Computed values

transition-state theory on CCSD(T)//PBE0-D3(BJ) run on the gas-phase reaction Sc(OiPr)3 + H2O → Sc(OH)(OiPr)2 + iPrOH (remark: not checked against measurements; the saddle lies below the separated products; the reactants first form a complex; the barrier from the reactants' complex may be much higher) finished: log10 of the rate per molecule in s⁻¹ under 100 Pa of the co-reactant (400 °C) = 6.5
r²SCAN+rVV10 run on one W atom on a free-standing 1H-MoS2 sheet with an isolated Mo vacancy, at the relaxed adatom position (remark: this method missed its lab check) finished: distance from the sheet's mid-plane = 0.00 Å
r²SCAN+rVV10 run on amorphous Al2O3 (7.2 OH/nm²), etch step *Al + *OH + HF(g) + HF(g) → *Al-F + HF(g) + H2O(g) (HF turning OH into H2O, with a second HF as the proton's relay), 1.11 nm² supercell (remark: one patch of a glass that a learned potential made; the surface is metastable, as it has a lower form) finished: length of the new Al-F bond in the product = 1.66 Å
CCSD(T)//ωB97X-D3(BJ) run on gas-phase oxidative addition RhCp(CO) + H2O → RhHCp(OH)(CO) (remark: the same calculation in ωB97M-V missed its lab check on transition metals' reaction enthalpies) finished: reaction enthalpy at 298 K = -44.8 kJ/mol
HSE06 at r²SCAN's lattice run on monoclinic HfO2 (space group P21/c), Ti on Hf's site next to interstitial H, charge +1, C1 symmetry finished: bond length H-O (at the defect) = 0.970 Å, distance H···O (to the nearest acceptor that the defect's H faces) = 2.094 Å
rev-vdW-DF2 run on single P dopant replacing a host atom 1.9 Å under the Pd(100) surface, P displaced from the lattice site after relaxation (remark: this method missed its lab check on pure metals) finished: substitution energy (P taken from gaseous PH3 minus 3/2 H2, Pd returned to solid Pd) = -1.62 eV, segregation energy (from the like site 3.9 Å deep, negative if this site is favored) = -0.32 eV
r²SCAN+rVV10 run on bare (10-10) face of hexagonal wurtzite ZnO, reaction Zn* + 2 HCl(g) + 2 pyridine(g) → Zn vacancy holding 2 H + ZnCl2(py)2(g) (py = pyridine) at a top Zn atom (originally bonded to 3 O), 1.34 nm² supercell (remark: not checked against measurements) finished: overall reaction energy per atom removed = -3.31 eV
transition-state theory on optB88-vdW//r²SCAN+rVV10 run on methylated amorphous SiO2 (a model of SiOCH), with 2.8 Si-CH3 and 1.4 OH per nm², H2O adsorbed on a full inhibitor layer of butylphosphonic acid (bound by BuPO3H2 + OH* → PC4H10O3* + H2O; 0.7 per nm²), 1.45 nm² cell (remark: r2SCAN+rVV10 missed its lab check on layers' densities and losses; one patch of a glass that a learned potential made; the slab may have a lower form) finished: Arrhenius activation energy of molecular desorption (250 °C) = 0.40 eV, log10 of the rate constant of molecular desorption in s⁻¹ (150 °C) = 11.0, log10 of the rate constant of molecular desorption in s⁻¹ (250 °C) = 12.0, log10 of the rate constant of molecular desorption in s⁻¹ (350 °C) = 12.6, log10 of the rate constant of molecular desorption in s⁻¹ (450 °C) = 13.0
harmonic transition-state theory on rev-vdW-DF2 run on reaction Rh(acac)(cod)* → Rh(cyclo[CH2CH2CHCHCH2CHCHCH])(acac)* + H* on Rh(111) precovered with 10.2 H per nm², 1.57 nm² cell, acac: acetylacetonate, cod: 1,5-cyclooctadiene (remark: this method missed its lab check on clean surfaces' barriers; any barrier to entering the layer is left out; may be too fast, as any rise to the separated fragments isn't counted) finished: log10 of the reaction probability per collision from the gas (300 °C, if the layer doesn't block it) = 0.0
transition-state theory on optB88-vdW//r²SCAN+rVV10 (no better than guessing on published processes) run on amorphous WO3 with 4.1 OH per nm² (a model of tungsten's native oxide) versus methylated amorphous SiO2 (a model of SiOCH), with 2.8 Si-CH3 and 1.4 OH per nm², initial uptake of bis(ethylcyclopentadienyl)ruthenium after the inhibitor (dimethylamino)trimethylsilane (100 Pa; a layer with a one-molecule gap in each cell wherever it stays, which leaves SiOCH with none), precursor pressure of 10 Pa (remark: r2SCAN+rVV10 missed its lab check on sticking probabilities; first steps on ideal surfaces, not a film's selectivity; one patch of a glass that a learned potential made; the limits are for a further step that takes 1 s or no time; the slab may have a lower form; this approach missed its lab check on selectivity; uptake on SiOCH may be too high; uptake on oxidised W may be too low) finished: lower limit of log10 of the uptake rate on oxidised W over that on SiOCH (150 °C) = -10.7, upper limit of log10 of the uptake rate on oxidised W over that on SiOCH (150 °C) = -7.0
r²SCAN with HSE06 band edges run on alpha-Ga2O3 (space group R-3c), Au on Ga's site (remark: spin-orbit coupling matters here, and is left out; less sure for a partly filled d or f shell; the host's gap may be too narrow) finished: transition level above valence band (-1/-2) = 3.68 eV, transition level below conduction band (-1/-2) = 0.96 eV
r²SCAN run on low-density amorphous structure of InGaZnO4 at 5.24 grams per cubic centimetre, Zn atom (neighbours O at 1.85, 1.90 and 2.06 Å; nearest metal Ga at 2.97 Å; 6.06 Å from the defect) at an O vacancy (charge +1; the missing O was bonded to 2 In and 1 Ga; nearest metals In at 2.4 Å, In at 2.5 Å, Ga at 3.1 Å, Ga at 3.1 Å and In at 3.5 Å) (remark: a learned potential made the glass; this form is never the stable one in HSE06) finished: net s spin on the atom (in its PAW sphere) = 0.018 electrons, net p spin on the atom (in its PAW sphere) = 0.028 electrons, net d spin on the atom (in its PAW sphere) = 0.016 electrons